Q: What does diffusion Monte Carlo on cohesion (with LDA's fixed nodes, against r2SCAN) give for lithium metasilicate (#36)?
A: The DMC correction to the cohesive energy is 0.06 eV per atom.